Simulation summary

With Boltzmann equation in r²SCAN+rVV10, with Li's mass set to 107.9, we obtain for chalcopyrite LiInTe$_{2}$ (temperature: 300, mass of: Li, mass: 107.9) an average lattice thermal conductivity at room temperature (BTE, r2SCAN) with the atomic mass of one element changed of 2.57 W m⁻¹ K⁻¹, a lattice thermal conductivity along the most conductive direction at room temperature (BTE, r2SCAN, atomic mass of one element changed) of 3.01 W m⁻¹ K⁻¹, a smallest principal component of the lattice thermal conductivity tensor at room temperature from the Boltzmann transport equation with r²SCAN and a modified mass for one element of 2.35 W m⁻¹ K⁻¹, a ratio of maximum to minimum directional lattice thermal conductivity at room temperature from the Boltzmann transport equation with r2SCAN and an altered atomic mass for one element of 1.28, an orientationally averaged lattice thermal conductivity κ$_{l}$ at room temperature with monoisotopic elements and mass substitution on one species (Peierls–Boltzmann equation, r2SCAN) of 2.62 W m⁻¹ K⁻¹ and a mean fractional linewidth ⟨Γ/ω⟩ at room temperature from the phonon BTE (r2SCAN, one element assigned a different mass) of 1.55 %.